Calculated properties

* BaNiTe$_{2}$O$_{8}$ (space group R-3, rhombohedral), up-up-down magnetic order: PBEsol0 maximum local spin moment 1.682 Bohr magnetons, relative energy E$_{rel}$ (ferromagnetic start = 0) 0.591 meV per Ni atom
* strontium (space group Im-3m, cubic), (111)-plane biaxial strain: +1.5%, cell clamped out of plane: WC density of electronic states g(E) within roughly 0.2 eV on either side of the Fermi level 1.521 states/eV per atom, mean magnitude of the group velocity on the Fermi surface 2.556 10⁵ m/s
* MnGe$_{2}$SeTe$_{2}$ (space group Immm, orthorhombic): r2SCAN meta-GGA (remark: not the ground state) maximum local spin moment 4.402 Bohr magnetons
* PdTe$_{5}$ (space group C2/m, monoclinic), -2% (001) biaxial strain: rSCAN density of electronic states g(E) within roughly 0.2 eV on either side of the Fermi level 0.178 states/eV per atom